PBE+D3(BJ) run on Janus PtSSe (P3m1, no. 156), neutral sulfur vacancy (VS), supercell size: 27 atoms (remark: doubtful) finished: density of states within about 0.4 eV of the Fermi level = 0.282 states/eV per atom
MACE-MPA-0+D3(BJ) (machine-learned potential) run on GaAlAsP (Pm, no. 6) finished: energy of mixing from GaAlAs2 and GaAlP2 in the Pmn21 structure = 4.363 meV/atom